Computed values

When hexagonal NbMnGa in P63/mmc is calculated with r²SCAN (remark: doubtful), the volume is 15.4 Å³ per atom. We ran TM on monoclinic Nb6Cr in C2/m and found that its density of states within about 0.2 eV of the Fermi level is 1.266 states/eV per atom.